First-principles data

Q: What does r2SCAN give for the recoil ejection of Si(CH3)2 from the surface of amorphous SiO2 with 4.1 Si-CH3 per nm² (kick along the outward normal to the group Si(CH3)2 as a whole, which has 2 Si-O bonds to the surface and whose Si lies 2.64 Å below the highest atom, 1.45 nm² cell at 0 K) (remark: a learned potential made the glass)?
A: The mean length of its Si-O bonds to the surface (before the kick) is 1.65 Å, the mean Si-C bond length within the group (before the kick) is 1.85 Å, the mean C-H bond length within the group (before the kick) is 1.09 Å, the Σq_Bader of the group before the kick is 1.64 e, the Bader effective charge of the struck silicon atom before momentum transfer is 3.00 e and the mean Bader charge ⟨q_O⟩ of its bonding partners before the recoil is -1.62 e.